Simulation summary

compound, symmetry, case, functional, remark, result
CuAl2S3I, Cm, +1.5% uniaxial strain along [100], PET-MAD-S 1.6 (machine-learned potential), -, volume 22.5 Å³/atom
SnP2, Pa-3, -, PBEsol+SOC, -, calculated band gap 0.00 eV
Ir3Fe3Ni, Cmcm, -, r²SCAN, doubtful, calculated band gap 0.00 eV
C14H14Cl2N2OCd, P-1, -, HSE06+D3, -, calculated smallest direct gap 2.898 eV
CoV, Pm-3m, under uniaxial strain of +1% in the [110] direction, PBEsol, -, density 7.805 g/cm³; mean distance to the nearest neighbour 2.468 Å; shortest distance from V to its first shell of neighbours 2.468 Å; longest distance from V to its first shell of neighbours 2.484 Å; mean transverse strain -0.359 %
LiVPO5, Aem2, -, LDA, -, largest spin moment on one atom 0.943 μB
NaMgBiI6, P312, -, DD-r²SCANH, -, calculated smallest direct gap 4.014 eV
MgHg2S3, Cm, Imm2-type ordering, PET-OMAD-S (machine-learned potential), -, volume 24.3 Å³/atom
Ca3RhCu, P21/m, -, PBEsol, doubtful, density of states within about 0.2 eV of the Fermi level 0.365 states/eV per atom
PdPt4Ni3, I4/mmm, "biaxially strained by +1.5% in the (110) plane, cell otherwise fixed", PBEsol, -, net moment 0.48 μB/atom
NaCuFeTeSe, P3m1, -, SOGGA, -, density of states within about 0.4 eV of the Fermi level 0.731 states/eV per atom; spin polarisation near the Fermi level -63.67 %; largest spin moment on one atom 3.150 μB
Mg2LaSbO6, R3, -, r²SCAN, -, elastic constant C13 69.10 GPa; elastic constant C33 195.9 GPa; elastic constant C44 61.32 GPa; Poisson's ratio (Hill average) 0.279; longitudinal speed of sound in a polycrystal 6.261 km/s; transverse speed of sound in a polycrystal 3.466 km/s
Mg4SSe2Te, Fmm2, -, BLYP, -, median energy of the optical transitions 5.689 eV
RbY2TlSe4, P-6m2, biaxially strained by +1% in the (11-20) plane, HSE06, -, "calculated smallest direct gap 3.313 eV; hole mass (harmonic mean over directions) 0.673 m_e; energy relative to the unstrained cell 1.394 meV/atom; mean in-plane stress, positive in tension 0.770 GPa"
RuAsSe, P21, "+3% biaxial strain in the (001) plane, other dimensions held", PET-OMAD-S (machine-learned potential), -, "energy relative to the unstrained cell 32.23 meV/atom; mean in-plane stress, positive in tension 9.179 GPa"
Ca2AsI, P3m1, -, PBEsol, doubtful, hole mass (harmonic mean over directions) 0.999 m_e
Au6Si2O7, C2/m, -, PBEsol, -, energy of formation -0.84 eV/atom
PdSe2Br6, P-1, -, r²SCAN+D3(BJ), -, shear modulus (Hill average) 4.21 GPa; Young's modulus (Hill average) 11.32 GPa; Poisson's ratio (Hill average) 0.346
WNb6, C2/m, -, r²SCAN, -, density of states within about 0.2 eV of the Fermi level 1.258 states/eV per atom
ordered InAu2Sb0.5P0.5, I4/mmm, -, WC, doubtful, density of states within about 0.2 eV of the Fermi level 0.459 states/eV per atom
Ti10FeCo, I4/mmm, -, SevenNet-0 (machine-learned potential), -, elastic constant C44 30.80 GPa; Poisson's ratio (Hill average) 0.419; longitudinal speed of sound in a polycrystal 5.533 km/s; transverse speed of sound in a polycrystal 2.069 km/s; elastic Debye temperature 278.2 K
CrTa4NbB6, P2/m, -, HSE06, -, volume 11.5 Å³/atom
Ba7Al3O2, Cmmm, -, SevenNet-l3i5 (machine-learned potential), -, lowest optical phonon at the zone centre (negative if imaginary) 23.34 cm⁻¹
CoPtAl2, R3, -, BEEF-vdW, doubtful: it includes the strain energy of another functional's geometry, energy of formation -0.69 eV/atom